DFT results

formula & case & method & remark & Hirshfeld charge on the Zr atom [e] & Hirshfeld charge on the phenyl ligand [e] & Hirshfeld charge on each methoxo ligand [e] & Hirshfeld spin population on the Zr atom & Hirshfeld spin population on the phenyl ligand & Hirshfeld spin population on each methoxo ligand \\
\hline
gaseous ZrPh(OMe)3⁻ & doublet, anion of: trimethoxo(phenyl)zirconium & ωB97X-D3(BJ) & the ion is at best metastable & 0.55 & -0.49 & -0.35 & 0.79 & 0.08 & 0.04 \\